Calculated properties

Within DFT (PBEsol), the (0 1 0) orthorhombic Sr2CaIr surface (space group Pnma) (4.8 Å thick) is found to have a work function of 2.60 eV. A (001)-oriented film of ZrMnGe (~14 Å thick, indexed on the ordered crystal's axes, outermost Zr replaced by Ta) was studied in DFT (r2SCAN) (remark: doubtful), where its work function equals 3.71 eV. the (0 0 1) tetragonal NiZnAs surface (space group P4/nmm) (16.6 Å thick) was studied in DFT (PBEsol), where its work function equals 4.57 eV. the (10-10) trigonal LaScNi2Ga2 surface (space group P-3m1) (11.0 Å thick) was studied in DFT (r2SCAN), where its work function equals 4.35 eV. Within TM, the (11-20) hexagonal Cr4GeC2As surface (space group P-6m2) (7.3 Å thick) (remark: doubtful) is found to have a work function of 4.57 eV. Within rev-vdW-DF2, the (100) surface of HfVGe (space group P4/nmm) (11.0 Å film) is found to have a work function of 4.28 eV. The (001) surface of Ir4Rh3 (space group I4/mmm) (13.3 Å film) was studied in DFT (PBEsol), where its work function equals 5.08 eV. Within DFT (LDA), the (1 0 0) tetragonal BaCoRhGe2 surface (space group I-4m2) (6.1 Å thick) is found to have a work function of 3.18 eV. Within MS0, the (110) surface of Y3Ru2Au (space group P4/mmm) (12.0 Å film) is found to have a work function of 3.55 eV. Within hybrid DFT (HSE06), the (10-10) hexagonal TaWCo4 surface (space group P63mc) (8.1 Å thick) is found to have a work function of 4.42 eV. the (1 1 0) tetragonal RhAg3Zn4 surface (space group P4/mmm) (8.6 Å thick) was studied in DFT (r2SCAN), where its work function equals 4.64 eV. The (110) surface of AuZnGe (space group F-43m) (6.4 Å film) was studied in DFT (PBEsol), where its work function equals 4.57 eV. Within DFT (PBEsol), a (100) film of Ir4Al (about 9 Å thick ({310} on the underlying cubic axes)) is found to have a work function of 4.93 eV. Within DFT (PBEsol), the (1 0 0) orthorhombic WRhPt surface (space group Imm2) (5.5 Å thick) is found to have a work function of 4.76 eV. Within hybrid DFT (HSE06), the (0 0 1) tetragonal Au2Ag surface (space group I4/mmm) (12.3 Å thick) (remark: doubtful) is found to have a work function of 4.88 eV. Within r2SCAN+SOC, the (100) surface of HfTiZnGa (space group I-4m2) (4.1 Å film) is found to have a work function of 3.88 eV. Within DFT (r2SCAN), the (1 0 1) tetragonal Nb2Co2In surface (space group P4/mbm) (7.0 Å thick) is found to have a work function of 3.83 eV. the (1 0 0) tetragonal Ca6ZnAl surface (space group I4/mmm) (10.5 Å thick) was studied in DFT (r2SCAN), where its work function equals 2.95 eV. The (110) surface of PtGaAl4 (space group I41/amd) (6.3 Å film) was studied in hybrid DFT (HSE06), where its work function equals 4.64 eV. the (1 1 0) tetragonal Ir2ZnGa surface (space group P4/mmm) (10.6 Å thick) was studied in hybrid DFT (HSE06), where its work function equals 4.87 eV. Within DFT (PBEsol), the (0 0 1) monoclinic Ta2NbMo8 surface (space group C2/m) (6.8 Å thick) is found to have a work function of 3.87 eV. Within HISS, the (11-20) rhombohedral MgCo4Ga3 surface (space group R-3m) (4.0 Å thick) (remark: doubtful) is found to have a work function of 3.84 eV. the (11-20) rhombohedral BaPdZnAl surface (space group R3m) (8.7 Å thick) was studied in DFT (r2SCAN), where its work function equals 2.58 eV. Within DFT (r2SCAN), the (10-10) trigonal Nb6C5N surface (space group P-31m) (13.8 Å thick) is found to have a work function of 4.17 eV. the (0 0 1) orthorhombic CaAgGe2 surface (space group Pnma) (11.1 Å thick) was studied in hybrid DFT (HSE06), where its work function equals 3.96 eV. Within vdW-DF3-opt2, a (100)-oriented film of YAuCuSi2 (ca. 10 Å thick, outermost gold exchanged for silver) is found to have a work function of 4.42 eV. Within DFT (r2SCAN), the (1 1 0) orthorhombic TiTaMo3 surface (space group Fmm2) (10.4 Å thick) is found to have a work function of 3.84 eV. A (100) film of Pd2Au6Al (about 14 Å thick (on the ordered crystal's own axes), with Ag for the outermost Au) was studied in vdW-DF3-opt2, where its work function equals 4.81 eV. The (10-10) surface of AuBi2Sb (space group R-3m) (6.2 Å film) was studied in HISS (remark: doubtful), where its work function equals 4.61 eV. the (1 0 0) orthorhombic YPdAs surface (space group Pnma) (10.4 Å thick) was studied in r2SCAN+D3(BJ)-ATM, where its work function equals 2.52 eV. Within DFT (PBEsol), the (1 1 0) tetragonal Sc5PtNi4 surface (space group P4/mmm) (8.9 Å thick) is found to have a work function of 3.55 eV. Within vdW-DF-C09, a sheet of HfZr2TiTe8 (space group P2/m) (1 layer) (remark: doubtful) is found to have a work function of 4.89 eV.